We ran DFT-r2SCAN on tetragonal Na3Ni2F7 (I4/mmm) and found that its theoretical lowest unoccupied minus highest occupied band energy on the Brillouin-zone sampling grid (can exceed the band gap, 0 if smaller than 0.1 eV) is 3.32 eV.
We ran HSE06@PBE on HfZr3S8 (P-4m2) (at 6 GPa) and found that its theoretical smallest valence-to-conduction band gap at the same k-point is 1.813 eV.